## the first transition state in the aqueous cleavage of the Si-O bond of Si(SiH3)3-OH (a cluster model of silicon) by OH⁻, 3 further explicit waters, etchant at 1 mol/L, associative path; at this point: Si-O forms and H transfer
ωB97M-V/SMD//B3LYP-D4 results
WBI(Si–O_leaving): 0.68
q_IAO(central Si): 0.52 e
partial charge on the leaving oxygen from intrinsic atomic orbital analysis: -0.93 e
Wiberg index of the developing Si···O bond: 0.09

## third intermediate in the aqueous cleavage of the Si-O bond of SiF3-OB(OH)2 (a cluster model of borosilicate glass) by acid hydrolysis with H3O⁺, 3 further explicit waters, etchant at 1 mol/L, associative path; at this point: adduct
ωB97M-V/SMD//B3LYP-D4 results
WBI(Si–O_leaving): 0.36

## the second transition state in the aqueous cleavage of the Si-O bond of SiF3-OAl(OH)3⁻ (a cluster model of a silicate of Al) by F⁻, 3 further explicit waters, etchant at 1 mol/L, associative path; at this point: Si-O forms
ωB97M-V/SMD//B3LYP-D4 results
remark: continuum solvation is poor at so high a charge
WBI(Si–O_leaving): 0.70
q_IAO(central Si): 2.00 e
partial charge on the leaving oxygen from intrinsic atomic orbital analysis: -1.07 e
Wiberg index of the developing Si···O bond: 0.11

## first transition state of Si-O bond breaking in the aqueous etching of SiO2 by H3PO4 (modeled with the Si(OSiH3)F2-OSiH3 cluster), no further explicit waters, etchant at 1 mol/L, associative path; at this point: Si-O forms
ωB97M-V/SMD//B3LYP-D4 results
WBI(Si–O_leaving): 0.70
q_IAO(central Si): 2.01 e
partial charge on the leaving oxygen from intrinsic atomic orbital analysis: -1.01 e
Wiberg index of the developing Si···O bond: 0.23

## first transition state in the aqueous cleavage of the Si-O bond of Si(OH)2-O in the ring Si(OH)2O(SiH2O)3 (a cluster model of SiO2) by HF with HCl, 3 further explicit waters, etchant at 1 mol/L, its parts already together, associative path; at this point: Si-F forms and 3 H transfers
ωB97M-V/SMD//B3LYP-D4 results
WBI(Si–O_leaving): 0.75
q_IAO(central Si): 1.93 e
partial charge on the leaving oxygen from intrinsic atomic orbital analysis: -1.01 e
Wiberg index of the developing Si···F bond: 0.17

## first transition state in the aqueous cleavage of the Si-O bond of SiF-O at a corner of the cube Si8O12, whose other corners bear H (a cluster model of SiO2) by HF, 3 further explicit waters, etchant at 1 mol/L, associative path; at this point: Si-F forms and 2 H transfers
ωB97M-V/SMD//B3LYP-D4 results
WBI(Si–O_leaving): 0.71
q_IAO(central Si): 1.98 e
partial charge on the leaving oxygen from intrinsic atomic orbital analysis: -1.01 e
Wiberg index of the developing Si···F bond: 0.22

## the second intermediate in the aqueous cleavage of the Si-N bond of Si(NH2)3-NHSiH3 (a cluster model of silicon nitride) by water (helped by H3PO4), 3 further explicit waters, etchant at 1 mol/L, associative path; at this point: adduct
ωB97M-V/SMD//B3LYP-D4 results
WBI(Si–O, new bond): 0.69

## fourth transition state in the aqueous cleavage of the Si-O bond of SiF3-OSi(OH)3 (a cluster model of SiO2) by water (helped by F⁻), 3 further explicit waters, etchant at 1 mol/L, associative path; at this point: Si-O breaks
ωB97M-V/SMD//B3LYP-D4 results
WBI(Si–O_leaving): 0.08
q_IAO(central Si): 2.01 e
partial charge on the leaving oxygen from intrinsic atomic orbital analysis: -0.91 e

## the second transition state in the aqueous cleavage of the Si-O bond of Si(OSiH3)(OH)2-OSiH3 (a cluster model of SiO2) by F⁻, 4 further explicit waters, etchant at 1 mol/L, associative path; at this point: Si-O breaks
ωB97M-V/SMD//B3LYP-D4 results
WBI(Si–O_leaving): 0.19
q_IAO(central Si): 1.95 e
partial charge on the leaving oxygen from intrinsic atomic orbital analysis: -1.04 e

## the intermediate in the aqueous cleavage of the Si-O bond of Si(CH2OH)(OH)2-OSiH3 (a cluster model of a low-k film or a silane's monolayer) by water, 3 further explicit waters, in pure water, associative path; at this point: adduct
ωB97M-V/SMD//B3LYP-D4 results
WBI(Si–O_leaving): 0.51
q_IAO(central Si): 1.75 e
partial charge on the leaving oxygen from intrinsic atomic orbital analysis: -1.03 e

## the first transition state in the aqueous cleavage of the Si-O bond of Si(OH)2F-OSiH3 (a cluster model of SiO2) by F⁻, 2 further explicit waters, etchant at 1 mol/L, associative path; at this point: Si-F forms
ωB97M-V/SMD//B3LYP-D4 results
WBI(Si–O_leaving): 0.71
q_IAO(central Si): 1.97 e
partial charge on the leaving oxygen from intrinsic atomic orbital analysis: -1.02 e
Wiberg index of the developing Si···F bond: 0.17

## the first transition state in the aqueous cleavage of the Si-O bond of Si(OH)3-OPO(OH)2 (a cluster model of phosphosilicate glass) by water (helped by NH3), 3 further explicit waters, etchant at 1 mol/L, associative path; at this point: Si-O forms and H transfer
ωB97M-V/SMD//B3LYP-D4 results
WBI(Si–O_leaving): 0.60
q_IAO(central Si): 1.88 e
partial charge on the leaving oxygen from intrinsic atomic orbital analysis: -0.99 e
Wiberg index of the developing Si···O bond: 0.46

## second transition state in the aqueous cleavage of the Si-O bond of Si(CH2CH2CF3)(CH3)2-OSiH3 (a cluster model of a silylated oxide or low-k film) by HF2⁻, 3 further explicit waters, etchant at 1 mol/L, associative path; at this point: Si-O breaks and H transfer
ωB97M-V/SMD//B3LYP-D4 results
WBI(Si–O_leaving): 0.19
q_IAO(central Si): 1.56 e
partial charge on the leaving oxygen from intrinsic atomic orbital analysis: -0.95 e

## first transition state in the aqueous cleavage of the Si-O bond of Si(OH)3-OH by H3PO4, 1 further explicit water, etchant at 1 mol/L, associative path; at this point: Si-O forms and H transfer
ωB97M-V/SMD//B3LYP-D4 results
WBI(Si–O_leaving): 0.66
q_IAO(central Si): 1.89 e
partial charge on the leaving oxygen from intrinsic atomic orbital analysis: -0.87 e
Wiberg index of the developing Si···O bond: 0.39

## fourth transition state for breaking the Si-O bond of SiF3-OSi(OH)3 by HF2⁻ in water, with SiF3-OSi(OH)3 as a cluster model of SiO2, 1 further explicit water, etchant at 1 mol/L, associative path; at this point: Si-O breaks
ωB97M-V/SMD//B3LYP-D4 results
WBI(Si–O_leaving): 0.04
q_IAO(central Si): 2.08 e
partial charge on the leaving oxygen from intrinsic atomic orbital analysis: -0.93 e

## the second transition state in the aqueous cleavage of the Si-O bond of Si(OH)3-OGe(OH)3 (a cluster model of SiGe's oxide) by HF with H3PO4, 3 further explicit waters, etchant at 1 mol/L, its parts already together, associative path; at this point: H transfer
ωB97M-V/SMD//B3LYP-D4 results
WBI(Si–O_leaving): 0.44
q_IAO(central Si): 1.93 e
partial charge on the leaving oxygen from intrinsic atomic orbital analysis: -0.86 e